Computed values

- rhombohedral MgY2Te4 (space group #166): DD-r2SCANH computed band gap Eg 2.02 eV
- ilmenite-type calcium stannate, (0001)-plane biaxial strain: -4.5%: HSE06 (remark: doubtful: two programs disagree under PBEsol) energy relative to the unstrained structure 57.01 meV per atom
- orthorhombic PbSn2HgTe4 (space group #65): PBEsol average volume per atom 30.6 Å^3/atom
- monoclinic VNi2Te6 (space group #12), P = 6 GPa: HSE12s computed band gap Eg 0.00 eV
- Pt3Al (space group Pm-3m), -0.8% biaxial strain in the (110) plane: MN12-SX density of states N(E) averaged over approximately EF ± 0.2 eV 0.486 states/eV per atom, ⟨vF⟩ 5.299 10⁵ m/s
- rhombohedral MgMn2GeO6 (space group #146): HSE06 (remark: doubtful: it includes the strain energy of another functional's geometry) formation energy per atom -2.03 eV/atom
- tetragonal FePb4S2Te3 (space group #107): PBEsol density ρ 7.869 g/cm3, mean nearest-neighbor separation 2.826 Å, a 4.313 Å, cell length c 30.21 Å, average nearest-neighbor distance at the 6-coordinate Fe site 2.888 Å
- rhombohedral Pb4Sn3Te7 (space group #160), (0001)-plane biaxial strain: -1.2%: PBEsol energy relative to the unstrained structure 1.956 meV per atom, average of the two in-plane principal stresses (tension taken as positive) -0.806 GPa